At the GGA-PBEsol level, a neutral missing Ge atom in Ba2Au6Ge3 (P31m) (33-atom host supercell) shows an average DOS within approximately ±0.4 eV of the Fermi level of 0.391 states/eV per atom. At the vdW-DF2 level, Zr substituting for Y (next to 2 Au and 4 Se) in Y5AuSe4 (I4/m) (1 in 20) shows an average DOS within approximately ±0.4 eV of the Fermi level of 0.518 states/eV per atom. At the r²SCAN+rVV10 level, a neutral missing Co atom in Co3Cu3S8 (R-3m) (28-atom host supercell) shows an average DOS within approximately ±0.4 eV of the Fermi level of 0.487 states/eV per atom. According to r²SCAN, a Sb-on-P substitution (8-fold site) in NiZrP2 (P4/nmm) (1 out of 16) has an average DOS within approximately ±0.4 eV of the Fermi level of 0.473 states/eV per atom. According to r²SCAN, Mn3Co4Ni5 (Amm2) has an average DOS within approximately ±0.4 eV of the Fermi level of 0.709 states/eV per atom, a spin polarisation of the electronic states near the Fermi level of -47.95 % and a largest atomic spin magnetic moment of 3.602 μB. At the BEEF-vdW level, MoAgCl6 (R-3) shows an average DOS within approximately ±0.4 eV of the Fermi level of 0.467 states/eV per atom, a spin polarisation of the electronic states near the Fermi level of 88.65 % and a largest atomic spin magnetic moment of 0.931 μB. According to GGA-PBEsol, Ca2Ag4ZnAl3 (P-4m2) has an average DOS within approximately ±0.4 eV of the Fermi level of 0.496 states/eV per atom. According to optB88-vdW, Ba2GeTe5 (Cm) has an average DOS within approximately ±0.4 eV of the Fermi level of 0.156 states/eV per atom. According to r²SCAN+SOC, a neutral Se-on-Rh antisite (6-fold site) in Rh5PdSe8 (I-4m2) (28-atom cell) has an average DOS within approximately ±0.4 eV of the Fermi level of 0.483 states/eV per atom. According to GGA-PBEsol, In6GaN2As5 (Cm) (remark: doubtful: it relaxed to a cell whose proportions differ from the given one's by over 8%) has an average DOS within approximately ±0.4 eV of the Fermi level of 0.119 states/eV per atom. At the AM05 level, a neutral Mo vacancy (site 3 of 3) in V3Mo5N8 (P-3m1) (32-atom cell) shows an average DOS within approximately ±0.4 eV of the Fermi level of 0.475 states/eV per atom. According to GGA-PBEsol, Ti3AlC (R-3m) has an average DOS within approximately ±0.4 eV of the Fermi level of 0.667 states/eV per atom. At the HISS level, In4Bi2SeS (F222) shows an average DOS within approximately ±0.4 eV of the Fermi level of 0.248 states/eV per atom and a mixing energy relative to In2BiSe and In2BiS in the I41/amd structure of 1.739 meV atom⁻¹. According to BEEF-vdW, a neutral missing Nb atom in NbFe2 (Fd-3m) (24-atom host supercell) has an average DOS within approximately ±0.4 eV of the Fermi level of 1.160 states/eV per atom, a spin polarisation of the electronic states near the Fermi level of 0.70 %, a M_tot per cell of 24.15 μB and a largest atomic spin magnetic moment of 1.892 μB. At the GGA-PBEsol level, neutral In on the Rh site in Rh6In3B2Sn2 (P-62m) (26-atom host supercell) shows an average DOS within approximately ±0.4 eV of the Fermi level of 0.299 states/eV per atom. At the HSE level, Y4AlCl5 (P-1) shows an average DOS within approximately ±0.4 eV of the Fermi level of 0.256 states/eV per atom. According to GGA-PBEsol, Ta3TiV4Si4 (I4mm) has an average DOS within approximately ±0.4 eV of the Fermi level of 0.529 states/eV per atom. At the GGA-PBEsol level, a neutral missing As atom in MgRh6SiAs3 (P-6m2) (33-atom host supercell) shows an average DOS within approximately ±0.4 eV of the Fermi level of 0.482 states/eV per atom. According to r²SCAN, a S-on-Se substitution (next to 4 Ca and 2 Y) in CaYSe2 (P4/mmm) (25% S-doped) has an average DOS within approximately ±0.4 eV of the Fermi level of 0.302 states/eV per atom. At the GGA-PBEsol level, Hf4Ta3NbN4 (I4mm) shows an average DOS within approximately ±0.4 eV of the Fermi level of 0.458 states/eV per atom, a modulus of rigidity (Hill average) of 111.6 GPa, an aggregate Young's modulus Y (VRH) of 289.1 GPa, a mixing energy relative to HfNbN and HfTaN in the P4/nmm structure of 0.042 meV atom⁻¹, a Poisson's ratio (Voigt–Reuss–Hill average) of 0.295 and a speed of sound (longitudinal, polycrystalline) of 5.228 km s⁻¹. According to r²SCAN+rVV10, Ta3WSeTe7 (Cm) (remark: doubtful: the cell's symmetry or starting geometry may have kept it from a lower structure) has an average DOS within approximately ±0.4 eV of the Fermi level of 0.540 states/eV per atom. According to optB86b-vdW, a neutral missing Ru atom (6-fold site) in Hf4Ru7Si6 (Im-3m) (34-atom host supercell) has an average DOS within approximately ±0.4 eV of the Fermi level of 0.706 states/eV per atom. According to r²SCAN+SOC, a nanosheet of silicon sesquitelluride has an average DOS within approximately ±0.4 eV of the Fermi level of 0.338 states/eV per atom. At the HSE level, a neutral missing Pd atom (site 1 of 2) in Nb12Pd3In (Pmmm) (32-atom host supercell) shows an average DOS within approximately ±0.4 eV of the Fermi level of 0.839 states/eV per atom.